## InGaZnO4 [P2/m, No. 10], O–Mg complex (O_i–Mg_Zn), Ga and Zn ordered in rows, charge +2, atom: In with 6 O at 2.06 to 2.37 Å, 2.3 Å from the defect
r2SCAN ΔSCF results
remark: such values missed their lab check, which had only other elements
core-level In 3d binding-energy shift (relative to the same site in the perfect crystal): 0.90 eV
core-level In 3d binding-energy shift (relative to the mean over In's sites in the perfect crystal): 0.88 eV
initial-state part of the In 3d shift (relative to the same site in the perfect crystal): 0.95 eV
final-state (screening) part of the In 3d shift (relative to the same site in the perfect crystal): -0.05 eV

## CoSi2 [Fm-3m], off-center F on Si's site
r²SCAN results
relaxation volume (192-site supercell): 4.0 Å³
distance from the defect atom to the nearest Si atom: 1.75 Å
displacement of the F defect atom from the center of its site: 1.06 Å
Bader charge of the F defect atom: -0.88 e

## monoclinic HfO2, Nb dopant on a Hf site (Nb_Hf), charge -1, spin 1, about C1 symmetry, nucleus: O with 3 Hf at 2.13 to 2.21 Å and 1 Nb at 2.22 Å, 2.22 Å from the atom with the most spin
HSE results
isotropic ¹⁷O hyperfine coupling a: 1.50 MHz
axial ¹⁷O hyperfine coupling b (A∥ = a + 2b): -1.64 MHz
quadrupole coupling eQVzz/h of ¹⁷O: -0.78 MHz
field-gradient asymmetry η: 0.13
net spin on the atom (in its Voronoi cell): 0.062 electrons
net p spin on the atom (in its PAW sphere): 0.011 electrons

## zinc-blende GaAs, vacancy–N complex (V_Ga–N_As), charge -1, spin 1, about Cs symmetry, nucleus: As with 4 Ga at 2.45 to 2.49 Å, 4.09 Å from the atom with the most spin, mean of 2 alike
DD-PBE0 on HSE06 geometries results
remark: the isotropic part lacks core polarization
isotropic ⁷⁵As hyperfine coupling a: 12.4 MHz
axial ⁷⁵As hyperfine coupling b (A∥ = a + 2b): 7.75 MHz

## the reaction cod* → cyclo[CCH2CH2CHCHCH2CH2CH]* + H* on Al-terminated θ-CuAl2(001), cod: 1,5-cyclooctadiene
optB88-vdW//rev-vdW-DF2 results
remark: the same calculation in rev-vdW-DF2 missed its lab check
activation barrier from the adsorbed reactant: 1.39 eV
energy of the transition state relative to the gas-phase reactant: 0.02 eV

## a 6-atom Au cluster on bare TaC(100), unreacted with the surface
RPBE results
remark: the same calculation in r2SCAN+rVV10 missed its lab check; a larger cell may hold a lower, longer shape
energy of the heaped or upright form less the flat-lying form: 0.31 eV

## bare W(110) surface, Mo(CO)6 adsorbed on a full inhibitor layer of benzotriazole (bound by benzotriazole → C6H5N3*; 2.0 per nm²), less one molecule per cell,, 1.48 nm² of surface per supercell
optB88-vdW//r2SCAN+rVV10 results
remark: not checked against measurements
molecular adsorption energy (negative if bound): -0.56 eV

## amorphous SiO2 with 4.1×10¹⁴ OH/cm², WCl5 adsorbed on a full inhibitor layer of acetic acid (bound by AcOH + OH* → C2H3O2* + H2O; 3.4 per nm²), less one molecule per cell,, 1.45 nm² of surface per supercell
transition-state theory on optB88-vdW//r2SCAN+rVV10 results
remark: not checked against measurements; one patch of a glass that a learned potential made; the slab has a lower form; with estimated vibrations
Arrhenius activation energy of molecular desorption (400 °C): 1.28 eV
log10 of the rate constant of molecular desorption in s⁻¹ (250 °C): 5.5
log10 of the rate constant of molecular desorption in s⁻¹ (400 °C): 8.3
log10 of the rate constant of molecular desorption in s⁻¹ (550 °C): 10.0

## 4H-SiC [P63mc], interstitial Fe, in its lowest form at each charge
r²SCAN results
remark: not checked against measurements
relaxation volume (charge +2, Fermi level at the valence band top): 5.5 Å³
relaxation volume (charge +2, Fermi level at the conduction band bottom): 6.2 Å³
slope of the formation energy with tensile biaxial strain in the (001) plane (charge +2, Fermi level at the valence band top): -247 meV/%
slope of the formation energy with tensile strain under uniaxial stress along [100] (charge +2, Fermi level at the valence band top): -99 meV/%

## surface reaction CH4_ads → CH3_ads + H_ads on single-crystal Co(0001)
r2SCAN+rVV10//rev-vdW-DF2 results
remark: not checked against measurements
reaction energy (each species adsorbed separately): -0.35 eV

## wurtzite AlN [P63mc], Ge on N's site, net spin 2 μB at charge +1 and 1 μB at charge 0
HSE results
remark: such values missed their lab check
emission width at 0 K (hole capture at charge 0): 0.46 eV

## AlSb [F-43m, No. 216], (111) coherent twin boundary, twinned by rotation, not reflection, both in-plane axes shortened by 2%
HSE06 on r2SCAN geometries results
step in an electron's potential energy across the fault (going towards the cation face): 0.000 eV

## CH4 on β-Si3N4(0001) with 6.0 F and 6.0 NH per nm², molecular adsorbate, areal density 0.67 nm⁻²
ωB97M-V//r2SCAN+rVV10 results
remark: not checked against measurements
adsorption energy (negative if bound): -0.19 eV

## Rh thermal ALD process [RhCl(CO)2]2/HI/H2 on Rh(111), doses: 10 Pa for 2 s then 100 Pa for 10 s then 100 Pa for 10 s, with 5 s purges
a mean-field microkinetic model on r2SCAN+rVV10//rev-vdW-DF2 (worse than guessing on published processes) results
remark: this model missed its lab check; the model has no sink for the precursor's carbon, so any that stays limits growth; the slab's lower magnetic state isn't used
lowest temperature of the ALD window (scanned from 50 to 400 °C): 150 °C

## bismuth-doped Si3Ge (P-4m2) with [Bi_Ge] = 1.5×10²¹ cm⁻³ (12.5% of that sublattice), long-range-ordered alloy, regularly spaced neutral dopants, constrained to the pristine r2SCAN cell, no SO coupling
HSE06 on r2SCAN geometries results
remark: this method missed its lab check; the sampled k-points may miss some valleys
optical effective mass (undoped host with as many electrons in jellium): 0.438 m_e
unscreened plasma energy (undoped host with as many electrons in jellium): 2.18 eV

## N2 adsorbed on Al/Sc-terminated Al3Sc(111)
r2SCAN+rVV10//rev-vdW-DF2 results
remark: the same calculation in rev-vdW-DF2 missed its lab check on binding energies
harmonic free energy of adsorption at 10 Pa (200 °C): 0.30 eV
harmonic free energy of adsorption at 10 Pa (300 °C): 0.56 eV
harmonic free energy of adsorption at 10 Pa (400 °C): 0.82 eV

## gas-phase dissociative electron attachment e⁻ + SiCl2(PMe3) → SiCl(PMe3) + Cl⁻
ωB97M-V//ωB97X-D3(BJ) results
remark: not checked against measurements
thermochemical threshold energy at 0 K: 0.74 eV

## free pair of neutral sulfur and palladium atoms, pair potential normalized to the Coulomb repulsion of the bare nuclei, lowest electronic state obtained
scalar-relativistic r2SCAN results
remark: not checked against measurements
screening function (0.6 Å apart): 0.0435
screening function (0.7 Å apart): 0.0308
screening function (0.8 Å apart): 0.0214
screening function (0.9 Å apart): 0.0143
screening function (1 Å apart): 0.00954
screening function (1.1 Å apart): 0.00635

## Os [P63/mmc, No. 194], O in an interstitial position (O_i), lowest-energy site, O coordinated by 4 Os, O from H2O with H2 released
r2SCAN+rVV10 on rescaled r2SCAN geometries results
remark: the same calculation in r2SCAN missed its lab check on heats of solution
solution energy (without zero-point energy): 4.97 eV
solution energy (with zero-point energy from r2SCAN): 4.80 eV

## gaseous MoO(acac)2, name: bis(acetylacetonato)oxomolybdenum
ωB97M-V//ωB97X-D3(BJ) results
remark: not checked against measurements; a ground state's spin is unsure
adiabatic electron affinity: 0.27 eV
anion vertical detachment energy: 1.50 eV

## second transition state in the aqueous cleavage of the Si-N bond of Si(NH2)F2-N(SiH3)2 (a cluster model of silicon nitride) by F⁻, 3 further explicit waters, etchant at 1 mol/L, associative path; at this point: Si-O forms and 2 H transfers
ωB97M-V/SMD//B3LYP-D4 results
Si-N Wiberg bond order (bond to the leaving group): 0.62
intrinsic atomic orbital charge on the central Si: 1.87 e
intrinsic atomic orbital charge on the leaving N: -1.31 e
Si-O Wiberg bond order (forming bond): 0.31

## WC [P-6m2, No. 187], substrate-free layer, 0.44 nm thick, parallel to the (11-20) plane, 3 monolayers, 300 K, transport along [1-100]
RPBE on rescaled r2SCAN geometries results
remark: not checked against measurements; functionals differ widely on its moments
ballistic conductance per width: 3.63 G₀/nm
ballistic conductance per cross-sectional area: 0.639 ×10¹⁵ S/m²
ratio to the bulk's ballistic conductance per area: 2.33
ratio to the bulk's conductivity (at the same constant relaxation time): 1.63
share of the ballistic conductance in the majority spin channel: 43 %

## AlH(N(CH3)3) surface species on Ni(111)
RPBE//rev-vdW-DF2 results
remark: the same calculation in rev-vdW-DF2 missed its lab check; some starts fell apart, so it may be short-lived
formation energy (against Al(s), CH4(g), NH3(g) and H2(g)): 1.95 eV

## gas-phase dissociation Ga(allyl)Me⁺ → Ga(allyl) + CH3⁺
ωB97M-V//ωB97X-D3(BJ) results
remark: not checked against measurements
dissociation energy at 0 K: 5.00 eV

## SiH3SiH2SiH2 adsorbed on the Si-terminated TaSi2(10-12) surface
optB88-vdW//rev-vdW-DF2 results
remark: the same calculation in rev-vdW-DF2 missed its lab check; some starts fell apart, so it may be short-lived
formation energy (against SiH4(g) and H2(g)): -1.34 eV

## O_Se point defect in 1L Janus MoSSe (2H), free-standing
HSE results
remark: such sites, shapes and spins missed their lab check
net spin moment (charge 0): 0.0 μB
distance from the O atom to its nearest neighbour, Mo (charge 0): 2.04 Å
Bader charge of the O atom (charge 0): -1.10 e

## loss of one H atom from adsorbed CH2CHCHCCCH2 to the Al/Ir-terminated IrAl(110) surface, leaving CH2CCCHCHCH* and H*
r2SCAN+rVV10//rev-vdW-DF2 results
remark: not checked against measurements
reaction energy (each species adsorbed separately): -0.02 eV

## ScOs3B4 [Cmcm], r2SCAN structure, axes a < c < b
PBEsol + Boltzmann transport with a constant mean free path results
remark: the same calculation in r2SCAN missed its lab check; the mean Hall coefficient's sign depends on the scattering that is assumed; so anisotropic that a polycrystal's value can lie far from the mean; numerically unsure, as it hardly conducts in one direction
ordinary weak-field Hall coefficient at 295 K (negative if electron-like) (field along a): 6.70 ×10⁻¹⁰ m³/C
ordinary weak-field Hall coefficient at 295 K (negative if electron-like) (field along b): 0.858 ×10⁻¹⁰ m³/C
ordinary weak-field Hall coefficient at 295 K (negative if electron-like) (field along c): -3.78 ×10⁻¹⁰ m³/C
ordinary weak-field Hall coefficient at 295 K (negative if electron-like) (averaged over directions): 1.26 ×10⁻¹⁰ m³/C

## an N dangling bond (backed by three Al) near the interface of Al2O3 on Al0.25Ga0.75N(0001), 1.3 Å into the Al0.25Ga0.75N from interface 2, the N face, (000-1), of Al0.25Ga0.75N against Al2O3
HSE results
remark: one site in one model; this method failed its lab check on Si and SiC
transition level above valence band of Al0.25Ga0.75N (+1/0): 0.66 eV
transition level below conduction band of Al0.25Ga0.75N (+1/0): 3.05 eV
transition level above valence band of amorphous Al2O3 (+1/0): 1.70 eV
transition level below conduction band of amorphous Al2O3 (+1/0): 3.74 eV
transition level above valence band of Al0.25Ga0.75N (0/-1): 1.50 eV
transition level below conduction band of Al0.25Ga0.75N (0/-1): 2.21 eV

## (111) γ-surface point halfway along 1/6[11-2] in a random fcc Cu0.75Au0.25 alloy, no solute redistribution
r²SCAN results
remark: rough
expansion normal to the fault: 0.06 Å

## alpha-quartz GeO2, F dopant on an O site (F_O), charge 0, spin 1/2, about C1 symmetry, nucleus: O with 2 Ge at 1.75 Å, 3.33 Å from the atom with the most spin
PBEsol on HSE06 geometries results
remark: this charge is never the stable one
isotropic ¹⁷O hyperfine coupling a: -13.6 MHz
axial ¹⁷O hyperfine coupling b (A∥ = a + 2b): -0.53 MHz
quadrupole coupling eQVzz/h of ¹⁷O: -7.41 MHz
net spin on the atom (in its Voronoi cell): 0.012 electrons

## amorphous In-Ga-Zn oxide (In:Ga:Zn = 1:2:1), O atom (neighbours Ga at 1.89 Å (which has 4 O), In at 2.22 Å (5 O), In at 2.23 Å (5 O), In at 2.44 Å (6 O); 1.75 Å from the defect) at an O vacancy (charge +2; the missing O was bonded to 2 In and 1 Ga; nearest metals Ga at 2.0 Å, In at 2.0 Å, In at 2.9 Å, In at 3.4 Å and Ga at 3.5 Å), 1 eV broadening, energy scale calibrated to ZnO's measured peak
r2SCAN with a full core hole results
remark: not checked against measurements; a learned potential made the glass; includes a lasting rearrangement of the glass
peak cross-section of the O K-edge absorption (1st of 2 peaks): 1.42 Mb
peak cross-section of the O K-edge absorption (2nd of 2 peaks): 0.61 Mb